Simulation summary

Crystal	Symmetry	Functional	Result
Ni3Cu	P63/mmc	DFT (r2SCAN)	interband part of Im ε(ω) at a photon energy of 3 eV 9.4; interband part of Im ε(ω) at a photon energy of 5 eV 4.9
W2CoB2	Immm	DFT (r2SCAN)	interband part of Im ε(ω) at a photon energy of 3 eV 17; interband part of Im ε(ω) at a photon energy of 5 eV 14
Y4GeBi2Se	P2/m	r2SCAN+rVV10	interband part of Im ε(ω) at a photon energy of 3 eV 11; interband part of Im ε(ω) at a photon energy of 5 eV 9.1
In6GaBi2	C2/m	r2SCAN+rVV10	interband part of Im ε(ω) at a photon energy of 0.5 eV 215; interband part of Im ε(ω) at a photon energy of 0.75 eV 112; interband part of Im ε(ω) at a photon energy of 1 eV 68; interband part of Im ε(ω) at a photon energy of 1.25 eV 53; interband part of Im ε(ω) at a photon energy of 1.5 eV 45; interband part of Im ε(ω) at a photon energy of 2 eV 23
La6Rh2IrTe3	C2/m	r2SCAN+rVV10	interband part of Im ε(ω) at a photon energy of 0.5 eV 3.6; interband part of Im ε(ω) at a photon energy of 0.75 eV 5.6; interband part of Im ε(ω) at a photon energy of 1 eV 7.1; interband part of Im ε(ω) at a photon energy of 1.25 eV 6.9; interband part of Im ε(ω) at a photon energy of 1.5 eV 9.0; interband part of Im ε(ω) at a photon energy of 2 eV 8.2
LaMgPd2Al	P4/nmm	DFT (r2SCAN)	interband part of Im ε(ω) at a photon energy of 0.5 eV 102; interband part of Im ε(ω) at a photon energy of 0.75 eV 46; interband part of Im ε(ω) at a photon energy of 1 eV 27; interband part of Im ε(ω) at a photon energy of 1.25 eV 20; interband part of Im ε(ω) at a photon energy of 1.5 eV 17; interband part of Im ε(ω) at a photon energy of 2 eV 11
Cu3Au2Ga	Cmmm	DFT (r2SCAN)	interband part of Im ε(ω) at a photon energy of 3 eV 9.0; interband part of Im ε(ω) at a photon energy of 5 eV 5.6
SrRuPdSn2	P4/nmm	DFT (r2SCAN)	interband part of Im ε(ω) at a photon energy of 0.5 eV 46; interband part of Im ε(ω) at a photon energy of 0.75 eV 40; interband part of Im ε(ω) at a photon energy of 1 eV 32; interband part of Im ε(ω) at a photon energy of 1.25 eV 25; interband part of Im ε(ω) at a photon energy of 1.5 eV 16; interband part of Im ε(ω) at a photon energy of 2 eV 14
CrZnAl2	I-4m2	DFT (r2SCAN)	interband part of Im ε(ω) at a photon energy of 0.5 eV 77; interband part of Im ε(ω) at a photon energy of 0.75 eV 46; interband part of Im ε(ω) at a photon energy of 1 eV 29; interband part of Im ε(ω) at a photon energy of 1.25 eV 20; interband part of Im ε(ω) at a photon energy of 1.5 eV 18; interband part of Im ε(ω) at a photon energy of 2 eV 22
Y3PdPt2InSn2	Amm2	DFT (r2SCAN)	interband part of Im ε(ω) at a photon energy of 0.5 eV 13; interband part of Im ε(ω) at a photon energy of 0.75 eV 11; interband part of Im ε(ω) at a photon energy of 1 eV 21; interband part of Im ε(ω) at a photon energy of 1.25 eV 29; interband part of Im ε(ω) at a photon energy of 1.5 eV 26; interband part of Im ε(ω) at a photon energy of 2 eV 20
TiPd14Cu	P4/mmm	DFT (r2SCAN)	interband part of Im ε(ω) at a photon energy of 0.5 eV 105; interband part of Im ε(ω) at a photon energy of 0.75 eV 81; interband part of Im ε(ω) at a photon energy of 1 eV 59; interband part of Im ε(ω) at a photon energy of 1.25 eV 48; interband part of Im ε(ω) at a photon energy of 1.5 eV 36; interband part of Im ε(ω) at a photon energy of 2 eV 23
TaNb12Pd3	Pmmm	DFT (r2SCAN)	interband part of Im ε(ω) at a photon energy of 0.5 eV 128; interband part of Im ε(ω) at a photon energy of 0.75 eV 91; interband part of Im ε(ω) at a photon energy of 1 eV 76; interband part of Im ε(ω) at a photon energy of 1.25 eV 58; interband part of Im ε(ω) at a photon energy of 1.5 eV 45; interband part of Im ε(ω) at a photon energy of 2 eV 34
Ir7Si	Fm-3m	DFT (r2SCAN)	interband part of Im ε(ω) at a photon energy of 0.5 eV 64; interband part of Im ε(ω) at a photon energy of 0.75 eV 64; interband part of Im ε(ω) at a photon energy of 1 eV 39; interband part of Im ε(ω) at a photon energy of 1.25 eV 35; interband part of Im ε(ω) at a photon energy of 1.5 eV 40; interband part of Im ε(ω) at a photon energy of 2 eV 33
PdSn4	P4/nbm	DFT (r2SCAN)	interband part of Im ε(ω) at a photon energy of 3 eV 14; interband part of Im ε(ω) at a photon energy of 5 eV 5.1
YSc2Rh	Immm	DFT (r2SCAN)	interband part of Im ε(ω) at a photon energy of 0.5 eV 44; interband part of Im ε(ω) at a photon energy of 0.75 eV 38; interband part of Im ε(ω) at a photon energy of 1 eV 26; interband part of Im ε(ω) at a photon energy of 1.25 eV 23; interband part of Im ε(ω) at a photon energy of 1.5 eV 20; interband part of Im ε(ω) at a photon energy of 2 eV 15
Sc2NiPt3Ga2	P3m1	DFT (r2SCAN)	interband part of Im ε(ω) at a photon energy of 3 eV 14; interband part of Im ε(ω) at a photon energy of 5 eV 7.7